According to r2SCAN+rVV10, melt-quenched amorphous germanium-antimony-selenium (38 at.% Ge, 26 at.% Sb and 36 at.% Se) (remark: a learned potential made the glass; its conductivities tend to be high) has a Cahill-Pohl minimum thermal conductivity at room temperature of 0.35 W m⁻¹ K⁻¹, a Cahill minimum lattice thermal conductivity κ_min at high temperature of 0.36 W m⁻¹ K⁻¹, a longitudinal sound speed cL of 2.82 km/s and a transverse acoustic velocity of 1.57 km/s.

According to r2SCAN+rVV10, melt-quenched amorphous Hf-W-La-O (cation ratio Hf:W:La = 50:27:23) (remark: a learned potential made the glass) has a density of 7.74 g cm⁻³.